{"compound": "HfCr3Al2C2", "space_group": "P3m1, No. 156", "method": "AM05", "volume [Å3/atom]": 12.0}
{"compound": "CrAs2Se6", "space_group": "R3, No. 146", "system": "+2.4% biaxial strain in the (0001) plane", "method": "r2SCAN+rVV10", "volume [Å3/atom]": 26.6}
{"compound": "TiTaCo3Ir", "space_group": "R3m", "method": "PET-OMat-S (machine-learned potential)", "volume [Å3/atom]": 13.3}
{"compound": "YAgSn2S4", "space_group": "P2/m, No. 10", "method": "SevenNet-l3i5 (machine-learned potential)", "volume [Å3/atom]": 23.4}